Q: What does r2SCAN meta-GGA give for an O atom (bonded to 1 In and 2 Ga at 1.85 to 2.08 Å) in a-InGaZnO (In:Ga:Zn = 1:3:2) (defect-free, melt-quenched sample 2) (remark: such values missed their lab check; a learned potential made the glass)?
A: The ¹⁷O QCC (C_Q) is 4.91 MHz and the η (EFG) is 0.37.

Q: What does PBE0-D3(BJ)//ωB97X-D3(BJ) give for the gas-phase ion-pair formation e⁻ + nOctSH → CH3CH2CH2CH2CH2CH2CH2⁺ (rearranged) + CH2SH⁻ + e⁻ (parent molecule: 1-octanethiol) (remark: not checked against measurements)?
A: The thermodynamic energy threshold E_thr at 0 K is 9.73 eV.

Q: What does r2SCAN+rVV10//rev-vdW-DF2 give for the decomposition of chemisorbed or physisorbed CH3CH2CH3 to surface-bound CH3CHCH3 and H on Ni/Si-terminated NiSi(111) (remark: not checked against measurements)?
A: The reaction energy at infinite separation of the adsorbed species is -1.09 eV.

Q: What does harmonic transition-state theory on optB88-vdW//rev-vdW-DF2 give for the decomposition of chemisorbed or physisorbed SiClF to surface-bound SiF and Cl on Si/Ti-terminated Ti5Si3(0001) (remark: the same calculation in rev-vdW-DF2 missed its lab check on barriers; the program warned about an electronic state; the barrier may be too low, as DFT didn't follow the whole path)?
A: The lg(k_fwd/s⁻¹) at 200 °C is 8.3, the lg(k_fwd/s⁻¹) at 300 °C is 9.2, the lg(k_fwd/s⁻¹) at 400 °C is 9.9 and the log10 of the reverse reaction rate per site in s⁻¹ at unit coverages and 300 °C is 1.7.

Q: What does HSE06-D3(BJ)//r2SCAN+rVV10 with a ωB97M-V cluster correction give for the reaction SiCl2(g) + Cl* → SiCl3* (insertion in a surface bond) at a surface Ge atom on Cl-passivated Ge(111) (cell cross-section 1.25 nm² parallel to the surface) (remark: not checked against measurements)?
A: The barrier height referenced to the adsorbed state is 0.59 eV, the TS energy vs. separated reactants is 0.26 eV, the activation energy of the reverse reaction is 1.72 eV and the effective energy barrier (largest climb from any state to any later state on the path) is 0.59 eV.

Task: estimate the r2SCAN+rVV10 result for monoclinic (P21/c) Hf0.5Zr0.5O2 with La on 6.25% of the cation sites and Ta on 6.25% of the cation sites (stress-free, one quasi-random Hf14Zr14La2Ta2O64 cell) (remark: not checked against measurements).
Answer: bulk modulus K (VRH) 152 GPa and Hill average of the shear modulus, μH 87 GPa

Q: What does PBE0-D3(BJ) give for the gas-phase reaction ZnCl(NEt2) → ZnHCl + EtN=CHMe (remark: not checked against measurements)?
A: The ΔH_298K for the reaction is 90.5 kJ mol⁻¹ and the entropy of reaction at 298 K and 1 bar is 163 J/(mol K).

Q: What does HSE06 on r2SCAN geometries give for a Zn atom (bonded to 4 O; to 5 O without the defect; 2.55 Å from the defect) at an O vacancy (charge 0; the missing O was bonded to 1 In, 1 Ga and 1 Zn; nearest metals Ga at 1.5 Å, In at 1.9 Å, Zn at 2.5 Å, Ga at 3.4 Å and Zn at 3.5 Å) in amorphous In-Ga-Zn oxide (In:Ga:Zn = 2:1:1) (remark: such values missed their lab check; a learned potential made the glass)?
A: The electric quadrupole interaction constant C_Q(⁶⁷Zn) is 31.0 MHz.

Task: estimate the ωB97X-D3(BJ) result for gaseous InCl2(NSi2H6)⁺ (doublet, cation of: dichloro(disilylamido)indium) (remark: the ion is at best metastable).
Answer: E_ZPE 1.579 eV

Task: estimate the scalar-relativistic ωB97M-V result for an isolated K⁰–K⁰ atom pair (lowest state found, E(AB) − E(A) − E(B)) (remark: not checked against measurements).
Answer: energy relative to the separated atoms at R = 0.5 Å 843.8 eV, energy relative to the separated atoms at R = 0.6 Å 518.5 eV, energy relative to the separated atoms at R = 0.7 Å 339.8 eV, energy relative to the separated atoms at R = 0.8 Å 219.8 eV, energy relative to the separated atoms at R = 0.9 Å 143.2 eV and energy relative to the separated atoms at R = 1 Å 97.14 eV

Q: What does ωB97M-V//ωB97X-D3(BJ) give for gaseous ZrCp(OH) (name: (cyclopentadienyl)(hydroxo)zirconium) (remark: a ground state's spin is unsure)?
A: The negative-ion energy change on relaxing from the neutral's geometry is -0.04 eV.

Q: What does HSE06 hybrid DFT give for MnP-type IrSi [Pnma] (r2SCAN structure, axes b < a < c) (remark: the lattice has imaginary phonons at 295 K in one or more functionals)?
A: The specific Sharvin conductance, (111) plane is 0.556 ×10¹⁵ S/m².